Calculated properties

Task: estimate the RPBE//rev-vdW-DF2 result for the reaction step from RhCl(CO)₂* and AlH₃* to AlH₃Cl* and Rh(CO)₂* on the Rh(111) facet (remark: this method puts whole depositions too far uphill).
Answer: energy of reaction with all species adsorbed separately -1.01 eV

Q: What does ωB97M-V//ωB97X-D3(BJ) give for the reaction HCOF⁺(g) → CHF(g) + O⁺(g) (remark: not checked against measurements)?
A: The ΔE_diss(0 K) is 9.56 eV.

Task: estimate the RPBE//r2SCAN+rVV10 result for the reaction MoO2Cl2 → MoO2Cl* + Cl* (dissociative adsorption) on unpassivated W(110) surface (1.13 nm² surface cell) (remark: not checked against measurements).
Answer: overall reaction energy, from the separated reactants to the product -2.99 eV and reaction energy relative to the separated reactants, product at the best site found -3.38 eV

Q: What does transition-state theory on optB88-vdW//r2SCAN+rVV10 give for tetrakis(dimethylamido)titanium adsorbed on a full inhibitor layer of bis(dimethylamino)dimethylsilane (bound by SiMe2(NMe2)2 + H* → SiC4H12N* + C2H7N; 2.0 per nm²) on amorphous TiO₂ with 4.1×10¹⁴ OH/cm² (1.46 nm² supercell) (remark: not checked against measurements; one patch of a glass that a learned potential made; with estimated vibrations)?
A: The Arrhenius activation energy for molecular desorption (250 °C) is 1.04 eV, the log10 of the molecular desorption rate constant in s⁻¹ at 150 °C is 6.4, the log10 of the molecular desorption rate constant in s⁻¹ at 250 °C is 8.8 and the log10 of the molecular desorption rate constant in s⁻¹ at 350 °C is 10.4.

Task: estimate the r2SCAN ΔSCF on r2SCAN+rVV10 geometries result for an I atom (bonded to Hf of the surface; accepting an H bond from O) of reacted HfI4 (split into HfI3 (on Hf and O) and I (on Hf)) on hydroxylated monoclinic HfO2(-111), with 2.3 terminal OH and 2.3 bridging OH per nm² (coverage 0.76 per nm²) (remark: its lab check passed, but had no case like this; other products may be lower).
Answer: I 3d5/2 XPS peak position on a binding-energy scale zeroed at the adsorbate-free surface's vacuum level and calibrated with one measured line 623.38 eV

Q: What does rev-vdW-DF2 give for Ti(CH3NCH2)(N(CH3)2)2Cp adsorbed on N/Ti-terminated TiN(100) (remark: this method missed its lab check)?
A: The formation energy referenced to solid Ti and gas-phase CH₄, NH₃ and H₂ is 7.93 eV.

Q: What does r2SCAN+rVV10 give for wurtzite Al0.75Sc0.25N with Hf on 6.25% of the cation sites and compensating vacancies on 2.08% of the cation sites ((0001) film at +1% biaxial strain, one quasi-random Al32Sc12Hf3N48 cell)?
A: The average Bader charge of Al is 2.49 e, the average Bader charge of Sc is 1.89 e, the average Bader charge of Hf is 2.36 e and the average Bader charge of N is -2.28 e.

Q: What does binary-encounter-Bethe (BEB) theory on Hartree-Fock orbitals with an ωB97M-V threshold give for gaseous Si2H5Cl (name: chlorodisilane) (remark: not checked against measurements)?
A: The total electron impact ionisation cross-section at 100 eV is 10.5 Å², the total electron impact ionisation cross-section at 200 eV is 7.86 Å², the total electron impact ionisation cross-section at 500 eV is 4.39 Å² and the total electron impact ionisation cross-section at 1000 eV is 2.60 Å².